Relaxed structures from a DFT study of Sc substituting for Cu at the Σ5 (310)[001] symmetric tilt grain boundary in fcc Cu; one Sc atom per 0.20 nm² of boundary, pulled along its normal at 0 K with the lateral lattice held, 40-site bicrystal 3.6 Å across at its narrowest with boundaries 12 Å apart

They can include metastable forms, forms that only their symmetry keeps from distorting, and reference structures, such as a clean host or a free molecule. Many lattices were held, and may come from another functional. Learned potentials proposed many of the starting structures, and made any amorphous part.

A periodic cell (38 Cu and 2 Sc atoms), relaxed in RPBE with the lattice held, which leaves a compressive stress of 1.7 GPa along z:
40
Lattice="3.6801 0 0 0 5.8187 0 0 0 23.9472" pbc="T T T"
Cu 0.928 1.084 0.002
Sc 2.768 4.846 0.002
Cu 0.927 3.206 1.249
Cu 2.768 1.484 1.67
Cu 0.928 5.558 2.193
Cu 2.768 3.83 2.853
Cu 0.928 2.032 3.445
Cu 2.768 0.313 3.974
Cu 0.928 4.387 4.536
Cu 2.768 2.62 5.146
Cu 0.927 0.865 5.718
Cu 2.768 4.944 6.26
Cu 0.928 3.188 6.832
Cu 2.768 1.422 7.443
Cu 0.928 5.495 8.004
Cu 2.768 3.777 8.533
Cu 0.928 1.979 9.126
Cu 2.768 0.251 9.785
Cu 0.928 4.325 10.307
Cu 2.767 2.602 10.73
Sc 0.928 0.963 11.976
Cu 2.768 4.724 11.976
Cu 2.768 2.602 13.222
Cu 0.928 4.324 13.644
Cu 2.768 0.25 14.167
Cu 0.928 1.978 14.827
Cu 2.768 3.776 15.419
Cu 0.928 5.495 15.947
Cu 2.768 1.421 16.509
Cu 0.928 3.188 17.12
Cu 2.768 4.944 17.692
Cu 0.928 0.864 18.234
Cu 2.768 2.62 18.806
Cu 0.928 4.387 19.416
Cu 2.768 0.313 19.978
Cu 0.928 2.032 20.506
Cu 2.768 3.83 21.099
Cu 0.928 5.558 21.758
Cu 2.768 1.484 22.281
Cu 0.928 3.206 22.703

A periodic cell (38 Cu and 2 Sc atoms), relaxed in RPBE with the lattice held, which leaves a tensile stress of 2.5 GPa along z:
40
Lattice="3.6801 0 0 0 5.8187 0 0 0 24.6656" pbc="T T T"
Cu 0.925 1.044 0.002
Sc 2.765 4.798 0.003
Cu 0.926 3.157 1.287
Cu 2.765 1.428 1.742
Cu 0.925 5.516 2.26
Cu 2.765 3.791 2.94
Cu 0.925 2.006 3.548
Cu 2.765 0.288 4.102
Cu 0.925 4.369 4.679
Cu 2.765 2.612 5.298
Cu 0.925 0.866 5.884
Cu 2.765 4.947 6.454
Cu 0.925 3.199 7.041
Cu 2.765 1.443 7.66
Cu 0.925 5.526 8.235
Cu 2.765 3.806 8.791
Cu 0.925 2.02 9.399
Cu 2.766 0.296 10.078
Cu 0.925 4.384 10.597
Cu 2.766 2.656 11.051
Sc 0.925 1.015 12.335
Cu 2.765 4.768 12.335
Cu 2.765 2.656 13.619
Cu 0.926 4.384 14.074
Cu 2.765 0.296 14.592
Cu 0.925 2.02 15.272
Cu 2.765 3.806 15.88
Cu 0.925 5.525 16.436
Cu 2.765 1.443 17.011
Cu 0.925 3.199 17.63
Cu 2.765 4.947 18.217
Cu 0.925 0.865 18.786
Cu 2.765 2.613 19.372
Cu 0.925 4.369 19.991
Cu 2.765 0.287 20.567
Cu 0.925 2.007 21.123
Cu 2.765 3.792 21.73
Cu 0.926 5.516 22.41
Cu 2.765 1.428 22.929
Cu 0.926 3.157 23.384

A periodic cell (38 Cu and 2 Sc atoms), relaxed in RPBE with the lattice held, which leaves a tensile stress of 6.0 GPa along z:
40
Lattice="3.6801 0 0 0 5.8187 0 0 0 25.384" pbc="T T T"
Cu 0.93 1.019 -0.001
Sc 2.77 4.76 -0.002
Cu 0.93 3.118 1.327
Cu 2.77 1.383 1.81
Cu 0.93 5.481 2.323
Cu 2.77 3.761 3.027
Cu 0.93 1.984 3.65
Cu 2.769 0.264 4.228
Cu 0.929 4.353 4.819
Cu 2.769 2.606 5.446
Cu 0.929 0.863 6.048
Cu 2.769 4.946 6.641
Cu 0.929 3.204 7.243
Cu 2.769 1.456 7.871
Cu 0.929 5.544 8.463
Cu 2.769 3.825 9.04
Cu 0.929 2.048 9.663
Cu 2.769 0.328 10.368
Cu 0.929 4.426 10.881
Cu 2.77 2.692 11.363
Sc 0.93 1.049 12.69
Cu 2.769 4.789 12.691
Cu 2.77 2.691 14.019
Cu 0.93 4.425 14.502
Cu 2.769 0.328 15.014
Cu 0.93 2.048 15.719
Cu 2.769 3.825 16.342
Cu 0.929 5.544 16.92
Cu 2.769 1.455 17.511
Cu 0.929 3.203 18.139
Cu 2.77 4.946 18.741
Cu 0.93 0.863 19.333
Cu 2.769 2.605 19.935
Cu 0.929 4.353 20.563
Cu 2.77 0.264 21.154
Cu 0.93 1.984 21.732
Cu 2.77 3.761 22.355
Cu 0.93 5.481 23.06
Cu 2.77 1.383 23.572
Cu 0.93 3.118 24.055

A periodic cell (38 Cu and 2 Sc atoms), relaxed in RPBE with the lattice held, which leaves a tensile stress of 9.2 GPa along z:
40
Lattice="3.6801 0 0 0 5.8187 0 0 0 26.1024" pbc="T T T"
Cu 0.927 1.021 0
Sc 2.767 4.744 0
Cu 0.927 3.101 1.38
Cu 2.767 1.361 1.881
Cu 0.927 5.464 2.388
Cu 2.767 3.747 3.125
Cu 0.927 1.974 3.76
Cu 2.767 0.254 4.356
Cu 0.927 4.347 4.966
Cu 2.767 2.605 5.601
Cu 0.927 0.865 6.219
Cu 2.767 4.95 6.832
Cu 0.927 3.21 7.449
Cu 2.767 1.468 8.087
Cu 0.927 5.56 8.695
Cu 2.767 3.841 9.291
Cu 0.927 2.069 9.927
Cu 2.766 0.351 10.659
Cu 0.927 4.454 11.171
Cu 2.767 2.714 11.67
Sc 0.927 1.071 13.051
Cu 2.766 4.793 13.052
Cu 2.766 2.713 14.432
Cu 0.927 4.452 14.932
Cu 2.766 0.349 15.438
Cu 0.927 2.067 16.175
Cu 2.767 3.84 16.811
Cu 0.927 5.558 17.408
Cu 2.767 1.467 18.015
Cu 0.927 3.208 18.653
Cu 2.767 4.949 19.27
Cu 0.927 0.864 19.883
Cu 2.767 2.604 20.501
Cu 0.927 4.346 21.137
Cu 2.767 0.254 21.746
Cu 0.927 1.973 22.342
Cu 2.767 3.746 22.977
Cu 0.927 5.465 23.713
Cu 2.767 1.361 24.221
Cu 0.927 3.101 24.721

A periodic cell (38 Cu and 2 Sc atoms), relaxed in RPBE with the lattice held, which leaves a tensile stress of 11.7 GPa along z:
40
Lattice="3.6801 0 0 0 5.8187 0 0 0 26.8208" pbc="T T T"
Sc 2.763 4.741 -0.001
Cu 0.924 3.099 1.443
Cu 2.764 1.354 1.947
Cu 0.924 5.46 2.454
Cu 2.764 3.741 3.225
Cu 0.924 1.969 3.87
Cu 2.764 0.252 4.482
Cu 0.924 4.345 5.109
Cu 2.764 2.606 5.754
Cu 0.924 0.867 6.387
Cu 2.764 4.952 7.018
Cu 0.925 3.214 7.652
Cu 2.764 1.475 8.295
Cu 0.924 5.567 8.924
Cu 2.763 3.85 9.536
Cu 0.924 2.077 10.18
Cu 2.764 0.359 10.952
Cu 0.924 4.465 11.458
Cu 2.764 2.72 11.963
Sc 0.924 1.078 13.408
Cu 2.764 4.772 13.409
Cu 2.765 2.719 14.854
Cu 0.924 4.464 15.359
Cu 2.765 0.358 15.862
Cu 0.925 2.075 16.636
Cu 2.764 3.849 17.281
Cu 0.925 5.567 17.892
Cu 2.764 1.474 18.521
Cu 0.925 3.213 19.164
Cu 2.765 4.952 19.797
Cu 0.925 0.867 20.429
Cu 2.765 2.607 21.062
Cu 0.925 4.346 21.706
Cu 2.764 0.253 22.334
Cu 0.924 1.97 22.946
Cu 2.764 3.743 23.59
Cu 0.924 5.462 24.362
Cu 2.764 1.356 24.868
Cu 0.924 3.1 25.372
Cu 0.924 1.048 26.817

A periodic cell (38 Cu and 2 Sc atoms), relaxed in RPBE with the lattice held, which leaves a tensile stress of 13.5 GPa along z:
40
Lattice="3.6801 0 0 0 5.8187 0 0 0 27.5393" pbc="T T T"
Sc 2.763 4.75 -0.002
Cu 0.922 3.111 1.529
Cu 2.762 1.36 2.013
Cu 0.922 5.468 2.533
Cu 2.762 3.745 3.338
Cu 0.922 1.969 3.986
Cu 2.762 0.252 4.61
Cu 0.922 4.344 5.261
Cu 2.762 2.605 5.907
Cu 0.922 0.865 6.555
Cu 2.762 4.949 7.207
Cu 0.921 3.209 7.854
Cu 2.762 1.471 8.5
Cu 0.922 5.561 9.152
Cu 2.761 3.845 9.775
Cu 0.921 2.069 10.424
Cu 2.762 0.345 11.234
Cu 0.922 4.454 11.747
Cu 2.762 2.704 12.232
Sc 0.922 1.067 13.764
Cu 2.763 4.72 13.765
Cu 2.763 2.703 15.298
Cu 0.924 4.454 15.783
Cu 2.763 0.346 16.299
Cu 0.924 2.07 17.108
Cu 2.764 3.847 17.756
Cu 0.924 5.563 18.38
Cu 2.764 1.472 19.031
Cu 0.925 3.211 19.678
Cu 2.765 4.952 20.325
Cu 0.925 0.867 20.977
Cu 2.764 2.608 21.625
Cu 0.925 4.346 22.27
Cu 2.765 0.255 22.922
Cu 0.924 1.972 23.545
Cu 2.764 3.748 24.194
Cu 0.924 5.471 25.005
Cu 2.764 1.364 25.517
Cu 0.924 3.114 26.004
Cu 0.923 1.096 27.533

A periodic cell (38 Cu and 2 Sc atoms), relaxed in RPBE with the lattice held, which leaves a tensile stress of 14.7 GPa along z:
40
Lattice="3.6801 0 0 0 5.8187 0 0 0 28.2577" pbc="T T T"
Cu 0.932 3.144 1.63
Cu 2.774 1.386 2.08
Cu 0.933 5.495 2.624
Cu 2.773 3.762 3.462
Cu 0.932 1.983 4.107
Cu 2.772 0.266 4.742
Cu 0.933 4.351 5.416
Cu 2.772 2.612 6.064
Cu 0.932 0.87 6.72
Cu 2.773 4.95 7.394
Cu 0.933 3.207 8.055
Cu 2.772 1.467 8.701
Cu 0.933 5.554 9.373
Cu 2.773 3.838 10.008
Cu 0.933 2.058 10.654
Cu 2.772 0.326 11.496
Cu 0.933 4.437 12.035
Cu 2.773 2.678 12.484
Sc 0.933 1.05 14.123
Cu 2.773 4.647 14.121
Cu 2.772 2.68 15.76
Cu 0.932 4.439 16.209
Cu 2.773 0.328 16.751
Cu 0.932 2.06 17.59
Cu 2.773 3.84 18.235
Cu 0.934 5.557 18.87
Cu 2.772 1.47 19.544
Cu 0.934 3.21 20.19
Cu 2.772 4.953 20.851
Cu 0.933 0.873 21.523
Cu 2.773 2.615 22.184
Cu 0.933 4.356 22.829
Cu 2.773 0.269 23.501
Cu 0.933 1.985 24.139
Cu 2.773 3.766 24.783
Cu 0.934 5.499 25.624
Cu 2.773 1.388 26.165
Cu 0.934 3.145 26.614
Cu 0.933 1.176 28.25
Sc 2.774 4.774 28.25

A periodic cell (38 Cu and 2 Sc atoms), relaxed in RPBE with the lattice held, which leaves a tensile stress of 15.4 GPa along z:
40
Lattice="3.6801 0 0 0 5.8187 0 0 0 28.9761" pbc="T T T"
Cu 0.931 3.187 1.745
Cu 2.771 1.408 2.154
Cu 0.931 5.521 2.781
Cu 2.77 3.776 3.602
Cu 0.931 2 4.237
Cu 2.77 0.282 4.884
Cu 0.93 4.364 5.571
Cu 2.771 2.621 6.223
Cu 0.93 0.876 6.889
Cu 2.77 4.953 7.577
Cu 0.93 3.207 8.243
Cu 2.77 1.466 8.896
Cu 0.931 5.547 9.582
Cu 2.771 3.829 10.229
Cu 0.931 2.054 10.864
Cu 2.771 0.307 11.68
Cu 0.931 4.421 12.315
Cu 2.771 2.641 12.723
Sc 0.931 1.021 14.479
Cu 2.771 4.542 14.478
Cu 2.771 2.641 16.235
Cu 0.932 4.42 16.645
Cu 2.771 0.307 17.277
Cu 0.932 2.053 18.094
Cu 2.772 3.828 18.728
Cu 0.932 5.546 19.377
Cu 2.772 1.465 20.063
Cu 0.931 3.206 20.715
Cu 2.771 4.951 21.381
Cu 0.931 0.874 22.069
Cu 2.771 2.62 22.736
Cu 0.931 4.362 23.388
Cu 2.771 0.28 24.073
Cu 0.931 1.998 24.722
Cu 2.771 3.773 25.356
Cu 0.931 5.52 26.173
Cu 2.772 1.406 26.807
Cu 0.931 3.186 27.216
Cu 0.932 1.283 28.968
Sc 2.772 4.807 28.973

A periodic cell (38 Cu and 2 Sc atoms), relaxed in RPBE with the lattice held, which leaves a tensile stress of 15.6 GPa along z:
40
Lattice="3.6801 0 0 0 5.8187 0 0 0 29.3353" pbc="T T T"
Cu 0.932 3.208 1.811
Cu 2.771 1.414 2.204
Cu 0.931 5.526 2.905
Cu 2.772 3.772 3.688
Cu 0.932 2.004 4.313
Cu 2.771 0.285 4.969
Cu 0.931 4.365 5.657
Cu 2.772 2.624 6.314
Cu 0.932 0.877 6.979
Cu 2.772 4.955 7.672
Cu 0.932 3.209 8.341
Cu 2.77 1.467 8.993
Cu 0.931 5.546 9.683
Cu 2.772 3.828 10.336
Cu 0.933 2.057 10.965
Cu 2.771 0.307 11.764
Cu 0.932 4.418 12.441
Cu 2.772 2.63 12.834
Sc 0.932 1.011 14.617
Cu 2.773 4.487 14.653
Cu 2.77 2.62 16.467
Cu 0.929 4.414 16.865
Cu 2.77 0.302 17.567
Cu 0.929 2.056 18.346
Cu 2.769 3.823 18.972
Cu 0.93 5.541 19.627
Cu 2.77 1.462 20.314
Cu 0.929 3.204 20.971
Cu 2.769 4.951 21.638
Cu 0.929 0.874 22.33
Cu 2.768 2.62 22.999
Cu 0.93 4.361 23.65
Cu 2.769 0.282 24.34
Cu 0.929 2 24.995
Cu 2.769 3.771 25.622
Cu 0.929 5.523 26.411
Cu 2.769 1.409 27.104
Cu 0.929 3.2 27.497
Cu 0.93 1.347 29.324
Sc 2.771 4.816 29.309
